First-principles data

Task: estimate the AM05 result for Sr2Mg2ZnCu3Si4 in Cm (remark: doubtful: it includes the strain energy of another functional's geometry).
Answer: energy of mixing from SrMgZn2Si2 and SrMgCu2Si2 in the P-3m1 structure -0.284 meV/atom

Q: What does AM05 give for Sr2Mg2Zn3CuSi4 in Cm (remark: doubtful: it includes the strain energy of another functional's geometry)?
A: The energy of mixing from SrMgZn2Si2 and SrMgCu2Si2 in the P-3m1 structure is -1.536 meV/atom.